We ran SevenNet-l3i5 (machine-learned potential) on Y6O (P-31m, trigonal) (remark: without LO-TO splitting) and found that its highest-frequency Γ mode without LO–TO splitting is 384 cm-1.
When ordered Mg0.75Zn0.25S0.75Se0.25 (P3m1, trigonal) is calculated with GGA-PBEsol (remark: without LO-TO splitting), the highest-frequency Γ mode without LO–TO splitting is 388 cm-1.
When sodium zirconate (Na2ZrO3) (C2/c, monoclinic) (on the lattice of Na2TiO3) is calculated with r2SCAN meta-GGA (remark: without LO-TO splitting), the highest-frequency Γ mode without LO–TO splitting is 772 cm-1.
When MnCa3C4 (C2/m, monoclinic) is calculated with MACE-MPA-0 (machine-learned potential) (remark: without LO-TO splitting), the highest-frequency Γ mode without LO–TO splitting is 1506 cm-1.
When ordered AlP0.25As0.75 (Pmm2, orthorhombic) (-1.5% uniaxial strain along [001]) is calculated with GGA-PBEsol (remark: without LO-TO splitting), the highest-frequency Γ mode without LO–TO splitting is 416 cm-1.
When O1-NiO2 (P-3m1) (-0.75% uniaxial strain along [1-100]) is calculated with r²SCAN+D3(BJ) (remark: without LO-TO splitting), the highest-frequency Γ mode without LO–TO splitting is 682 cm-1.
We ran GGA-PBEsol on AgTi3 (Pm-3n, cubic) (-3% biaxial strain in the (001) plane, other dimensions held) (remark: without LO-TO splitting) and found that its highest-frequency Γ mode without LO–TO splitting is 318 cm-1.
We ran r2SCAN meta-GGA on GaHg2AgS4 (I-42m, tetragonal) (remark: without LO-TO splitting) and found that its highest-frequency Γ mode without LO–TO splitting is 332 cm-1.
We ran PET-OMAD-S+D3(BJ) (machine-learned potential) on In3Ru (P42/mnm, tetragonal) (+2% biaxial strain in the (110) plane) (remark: without LO-TO splitting) and found that its highest-frequency Γ mode without LO–TO splitting is 267 cm-1.
When Pt2TaAg (Pmm2, orthorhombic) is calculated with PET-OMAD-S (machine-learned potential) (remark: without LO-TO splitting), the highest-frequency Γ mode without LO–TO splitting is 189 cm-1.
We ran MACE-MPA-0 (machine-learned potential) on CdSnS2 (R-3m, rhombohedral) (on the lattice of SnHgS2) (remark: without LO-TO splitting) and found that its highest-frequency Γ mode without LO–TO splitting is 331 cm-1.
We ran SevenNet-l3i5 (machine-learned potential) on NiFe3B2 (Fmm2, orthorhombic) (remark: without LO-TO splitting) and found that its highest-frequency Γ mode without LO–TO splitting is 480 cm-1.
When ordered Ta0.5Nb0.5SiC2 (P3m1, trigonal) (-4.5% biaxial strain in the (10-10) plane, other dimensions held) is calculated with PET-OMat-S (machine-learned potential) (remark: without LO-TO splitting), the highest-frequency Γ mode without LO–TO splitting is 823 cm-1.
When NiRhCaGe2 (I-4m2, tetragonal) is calculated with HSE06 hybrid DFT (remark: without LO-TO splitting), the highest-frequency Γ mode without LO–TO splitting is 266 cm-1.
When Ca2AgAl7 (P-4m2) is calculated with PET-MAD-S 1.6 (machine-learned potential) (remark: without LO-TO splitting), the highest-frequency Γ mode without LO–TO splitting is 398 cm-1.
We ran GGA-PBEsol on ZnNiBaH6 (P-6m2, hexagonal) (remark: without LO-TO splitting) and found that its highest-frequency Γ mode without LO–TO splitting is 1486 cm-1.